Computed values

At the a mean-field microkinetic model on rev-vdW-DF2 (worse than guessing on published processes) level, thermal ALD of rhodium on Rh(111) with RhCp(CO)2 as the precursor and CH3CH2OH as the co-reactant (doses: 10 Pa for 2 s then 100 Pa for 10 s, with 5 s purges) (remark: this model missed its lab check; the model has no sink for the precursor's carbon, so any that stays limits growth; no growth of Rh, with solid C favoured; that may be false, as this functional puts deposition too far uphill) shows a net Rh gain per ALD cycle at a substrate temperature of 200 °C of 0.00 atoms/nm², a net Rh gain per ALD cycle at a substrate temperature of 300 °C of 0.00 atoms/nm² and a net Rh gain per ALD cycle at a substrate temperature of 400 °C of 0.00 atoms/nm².